Simulation summary

r2SCAN run on β-Si3N4, O(N)–Hf(Si) center, q = +1, N site (3 × Si, 1.73 Å) finished: Bader charge of Si (one atom 2.3 Å from the defect's centre) = 3.10 e, Bader charge of Si (one atom 2.4 Å from the defect's centre) = 3.11 e, Bader charge of N (one atom 2.4 Å from the defect's centre) = -2.10 e, Bader charge of N (one atom 2.5 Å from the defect's centre) = -2.30 e, Bader charge of N (mean over 2 atoms 2.6 Å from the defect's centre) = -2.09 e, Bader charge of N (mean over 2 atoms 2.9 Å from the defect's centre) = -2.31 e